At the DFT-r2SCAN level, orthorhombic CoNiSnSb (Pmma) shows a mean atomic volume of 16.8 Å3/atom.
At the r2SCAN+D3(BJ) level, rhombohedral TaVMo2O11 (R3m) shows a mean atomic volume of 14.5 Å3/atom.
According to DFT (LDA), monoclinic GeSi5 (P2/c) has a mean atomic volume of 20.0 Å3/atom.
At the DFT-r2SCAN level, HfZrSi2Se8 (I-4) shows a mean atomic volume of 22.1 Å3/atom.
At the DFT-HSE06 level, orthorhombic MgCdSSe (Pmn2_1) shows a mean atomic volume of 25.7 Å3/atom.
According to DFT-PBEsol, rhombohedral La2Pd6B (R-3m) has a mean atomic volume of 16.9 Å3/atom.
At the PET-OMat-S (machine-learned potential) level, tetragonal Ag2ZnIn (I4/mmm) shows a mean atomic volume of 18.6 Å3/atom.
At the DFT-PBEsol level, monoclinic Sr2ZnPBi (P2_1/m) shows a mean atomic volume of 29.9 Å3/atom.
According to DFT-PBEsol, monoclinic Ba2PtAs2 (C2/m) has a mean atomic volume of 27.9 Å3/atom.
At the vdW-DF3-opt2 level, tetragonal ZrIrSb (P-42m) shows a mean atomic volume of 21.7 Å3/atom.
At the DFT-PBEsol level, orthorhombic Ta3CuPd (Fmm2) (remark: doubtful: it relaxed to a cell whose proportions differ from the given one's by over 8%) shows a mean atomic volume of 15.8 Å3/atom.
At the DFT-PBEsol level, monoclinic Sr3AlGaAs4 (C2) shows a mean atomic volume of 26.4 Å3/atom.
At the rev-vdW-DF2 level, monoclinic ZrH2S2 (C2/m) shows a mean atomic volume of 19.9 Å3/atom.
According to DFT-PBEsol, TiNb2Mo4Al (C2/m) has a mean atomic volume of 15.7 Å3/atom.
According to MACE-MPA-0 (machine-learned potential), orthorhombic WAu2 (Cmcm) has a mean atomic volume of 16.7 Å3/atom.
At the DFT-r2SCAN level, rhombohedral CdSnCl6 (R-3) shows a mean atomic volume of 25.0 Å3/atom.